## Ti₂N₂O (Cmc2₁)
PW91 results
m_e*: 0.93 m_e

## Al₃SbAs₂ (P3m1)
PBEsol results
remark: doubtful
m_e*: 0.10 m_e

## ordered Hf₀.₅Zr₀.₅O₂ (R3̄m)
PBE results
m_e*: 0.84 m_e

## LiBiBr4, sheet, +0.5% biaxial strain in its plane
LDA+SOC results
m_e*: 0.48 m_e